DFT results

LAK on r²SCAN geometries run on InGaZnO4 in a low-density amorphous state at 5.53 g/cm³, In atom (bonded to 5 O at 2.03 to 2.26 Å), melt-quench model no. 7, without defects (remark: such values missed their lab check, which had only other elements; a learned potential made the glass) finished: ¹¹⁵In NQCC (C_Q) = -352 MHz